Computed values

formula & symmetry & theory & density [g/cm³] & energy above competing phases [meV/atom] \\
\hline
LaDyAl₂O₆ & R32 & DFT (r2SCAN) & 7.13 & 32 \\